Formula  Space group  Case  Theory  Result
AlAs2Li3Mo2O14  P-1  -  HSE06  high-frequency relative permittivity 3.45; refr. index 1.86; refractive index anisotropy (Δn) 0.219; reflectivity below the band gap 0.090; electronic polarizability 26.3 Å³ per formula unit
rock-salt HfC  Fm-3m  Hf 4f core level, reference: hafnium, in space group 194  r2SCAN  binding energy E_B (E_F = 0) 14.00 eV; XPS binding energy shift -0.20 eV; ΔBE (initial-state contribution) -0.98 eV; final-state contribution to the core-level shift 0.78 eV